With r2SCAN meta-GGA, we obtain for Zr at the coincidence interface of Ru(0001) with Al-terminated α-Al2O3(0001) (most stable site, one solute atom per 0.76 nm², matched at 3:1 surface cells, rotated by 30°, Al2O3 strained by -1.6% and -1.6%) (remark: an idealized interface, with no sites tried inside the Al2O3; a lower structure may exist; a lower, rearranged form isn't counted) a shortest Zr–Ru interatomic distance involving the solute of 2.66 angstrom, a Bader charge of solute Zr of 1.61 e and a Voronoi cell volume of the Zr solute of 14.5 Å³.